First-principles data

DFT (PBEsol) run on Ru4Pd4Ni [#139], lattice fixed to that of Fe4Pd4Ni finished: mean distance to the closest neighbouring atom = 2.562 angstrom, average distance from the Ru site to its 12 nearest neighbors = 2.619 angstrom
DFT (PBEsol) run on V7Rh [#139] finished: atomic volume = 13 A^3/atom
HSE06 hybrid DFT run on Cu2Ga4S6IBr [#1], pressurized to 6 GPa finished: atomic volume = 20 A^3/atom
r2SCAN meta-GGA run on La4ScSbSe2 [#10] finished: B0 = 51 GPa
r2SCAN meta-GGA run on Nb3Ag4 [I4/mmm] finished: mass density = 9.543 g/cm3, mean distance to the closest neighbouring atom = 2.799 angstrom, lattice constant a = 3.401 angstrom, lattice parameter c = 21.36 angstrom, average Ag-site bond length (first coordination sphere) = 2.974 angstrom
r2SCAN meta-GGA run on SmCoSn [#129] (remark: doubtful: it includes the strain energy of another functional's geometry) finished: formation energy = -0.4 eV/atom
WC run on CaAg6Ge2 [P4/mmm], on the lattice of CaAg6Sn2 finished: DOS within ~0.2 eV of EF = 0.283 states/eV per atom
HSE06 hybrid DFT run on ZnInAsS [#160] finished: conduction-band effective mass = 0.11 m_e
CHGNet 0.3.0 (machine-learned potential) run on MgPb3S2SeTe [#107], -0.8% uniaxial strain parallel to [110] finished: energy relative to the unstrained structure = 0.089 meV atom⁻¹, σ (uniaxial, tension positive) = -0.123 GPa
DFT (PBEsol) run on Ni5Cu3In4 [#156], pressurized to 12 GPa finished: atomic volume = 13 A^3/atom
r2SCAN meta-GGA run on ZrCoGe2 [P4/nmm] finished: DOS within ~0.2 eV of EF = 0.444 states/eV per atom, polycrystalline shear modulus in the Voigt-Reuss-Hill approximation = 87.22 GPa, Hill Young's modulus EH = 216.1 GPa, elastic stiffness constant C11 = 243.8 GPa, elastic stiffness constant C12 = 90.05 GPa, elastic stiffness constant C13 = 97.51 GPa
r2SCAN meta-GGA run on Cs3TaSe3Te [Cmc21] finished: formation energy = -1.3 eV/atom
HSE06 hybrid DFT run on Ta2O5 [#12], +2.4% uniaxial strain parallel to [001] finished: lattice constant a = 8.704 angstrom, cell length b = 6.629 angstrom, lattice parameter c = 6.030 angstrom, mass density = 5.728 g/cm3, mean distance to the closest neighbouring atom = 1.872 angstrom, shortest center-to-vertex distance in the Ta coordination polyhedron = 1.851 angstrom [experiment: unstrained Ta2O5 (α, tetragonal): density = 8.37 g/cm³]
DFT (PBEsol) run on BaZnS2O8 [#147] finished: lowest q = 0 optical phonon frequency ν_opt (minus sign if imaginary) = 85.36 1/cm, average ε∞ = 2.894, static refractive index n(0) averaged over directions = 1.701, birefringence (ne − no) = -0.010
HSE06 hybrid DFT run on K6OSe2 [#164], shear strain of +3% between the [1-100] and [0001] directions finished: theoretical energy gap = 2.7 eV
r2SCAN meta-GGA run on Ca2MoO4 [#64], pressurized to 8 GPa finished: DOS within ~0.4 eV of EF = 0.295 states/eV per atom